Computed values

ordered In0.25Al0.75N (space group P3m1, trigonal), neutral aluminum vacancy defect (site 1 of 3), 32-atom host supercell; revPBE+D3(BJ) (remark: doubtful: the moment doesn't fit the electron count, so bands are partly filled on this k-mesh); M_tot per cell 2.002 Bohr magnetons; largest local magnetic moment (spin contribution) 0.393 Bohr magnetons
Cd2 Ge1 O8 Sn2 (space group P-1, triclinic), chromium substitutional on tin, substituted fraction x = 1/4; WC; M_tot per cell 1.969 Bohr magnetons; largest local magnetic moment (spin contribution) 1.913 Bohr magnetons
tin carbide (space group P63mc, hexagonal), neutral tin vacancy defect (site 1 of 3), 36-atom host supercell; DFT (PBE) (remark: doubtful: the moment doesn't fit the electron count, so bands are partly filled on this k-mesh); M_tot per cell 2.771 Bohr magnetons; largest local magnetic moment (spin contribution) 0.459 Bohr magnetons
ordered Mg0.5Zn0.5O (space group P3m1, trigonal), neutral zinc vacancy defect, 36-atom supercell at -1% (0001) epitaxial strain; WC; M_tot per cell 2 Bohr magnetons; largest local magnetic moment (spin contribution) 0.328 Bohr magnetons
bismuth oxysulfide (space group I4/mmm, tetragonal), neutral bismuth vacancy defect, 25-atom host supercell; DFT (PBE) (remark: doubtful: the moment doesn't fit the electron count, so bands are partly filled on this k-mesh); M_tot per cell 0.611 Bohr magnetons; largest local magnetic moment (spin contribution) 0.121 Bohr magnetons
Al1 In2 N3 (space group P3m1, trigonal), neutral indium vacancy defect (site 2 of 2), 24-atom host supercell; DFT (PBEsol) (remark: doubtful: the cell isn't fully relaxed); M_tot per cell 2.736 Bohr magnetons; largest local magnetic moment (spin contribution) 0.454 Bohr magnetons
PZT 50/50 (space group P4mm, tetragonal), bismuth substitutional on lead (site 2 of 2), substituted fraction x = 1/8; vdW-DF-cx (remark: doubtful); M_tot per cell 0.925 Bohr magnetons; largest local magnetic moment (spin contribution) 0.219 Bohr magnetons
Sr2ZrSnO6 (space group I4/m), N substituting for O (6-fold site), 16.7% N; mBJ; M_tot per cell 1 Bohr magnetons; largest local magnetic moment (spin contribution) 0.693 Bohr magnetons
Cl2 H4 Mn1 O2 (space group C2/m, monoclinic), aluminum substitutional on manganese, substituted fraction x = 1/4; DFT (PBEsol) (remark: not the ground state); M_tot per cell 14 Bohr magnetons; largest local magnetic moment (spin contribution) 3.803 Bohr magnetons
Ga2AlN3 (space group P63mc), neutral N vacancy (next to 3 Al and 1 Ga), 36-atom cell; DFT (PBE) (remark: doubtful: the moment doesn't fit the electron count, so bands are partly filled on this k-mesh); M_tot per cell 0.800 Bohr magnetons; largest local magnetic moment (spin contribution) 0.042 Bohr magnetons
beta-lithium antimonide, neutral lithium vacancy defect (next to 8 Li), 32-atom host supercell; PBEsol+D3(BJ) (remark: doubtful); M_tot per cell 0.000 Bohr magnetons; largest local magnetic moment (spin contribution) 0.000 Bohr magnetons
hafnium germanate (space group I41/a, tetragonal), antimony substitutional on germanium, substituted fraction x = 1/4; DFT-LDA (remark: doubtful: the moment doesn't fit the electron count, so bands are partly filled on this k-mesh); M_tot per cell 0.852 Bohr magnetons; largest local magnetic moment (spin contribution) 0.188 Bohr magnetons
Li2 Nb1 O6 Ta1 (space group R-3, rhombohedral), tungsten substitutional on niobium, substituted fraction x = 1/4; DFT (PBEsol) (remark: doubtful); M_tot per cell 0.005 Bohr magnetons; largest local magnetic moment (spin contribution) 0.001 Bohr magnetons
Cd5 Mg1 S3 Se3 (space group P3m1, trigonal), neutral cadmium vacancy defect (site 5 of 5), 36-atom host supercell; DFT (r2SCAN) (remark: doubtful: the moment doesn't fit the electron count, so bands are partly filled on this k-mesh); M_tot per cell 1.523 Bohr magnetons; largest local magnetic moment (spin contribution) 0.234 Bohr magnetons
Al1 B4 Ga1 N6 (space group P3m1, trigonal), silicon substitutional on boron (site 3 of 4), x_Si = 6.25%; r2SCAN+rVV10; M_tot per cell 1 Bohr magnetons; largest local magnetic moment (spin contribution) 0.089 Bohr magnetons
ordered Si0.875Ge0.125 (space group P-43m, cubic), phosphorus substitutional on germanium, substituted fraction x = 1/4; DFT (r2SCAN) (remark: doubtful); M_tot per cell 0.207 Bohr magnetons; largest local magnetic moment (spin contribution) 0.005 Bohr magnetons